wurtzite gallium nitride (P6_3mc), N–Fe defect pair (N_i–Fe_Ga), charge -1, spin 3/2, about Cs symmetry, nucleus: Ga with 4 N at 1.86 to 1.94 Å, 3.35 Å from the atom with the most spin, mean of 2 alike by r²SCAN on HSE06 geometries → e²qQ/h for ⁶⁹Ga -13.9 MHz, N↑ − N↓ in the atom's Voronoi cell 0.004 electrons
β-Ga2O3 (C2/m), Hf on Ga's site next to a vacancy of Ga, charge 0, spin 1, on the Ga site with 4 O at a mean 1.84 Å and the Ga site with 4 O at a mean 1.84 Å, about C2h symmetry, nucleus: Ga with 4 O at 1.82 to 1.86 Å, 4.28 Å from the atom with the most spin, mean of 2 alike by HSE06 → e²qQ/h for ⁶⁹Ga 15.5 MHz, asymmetry parameter η 0.81, N↑ − N↓ in the atom's Voronoi cell 0.000 electrons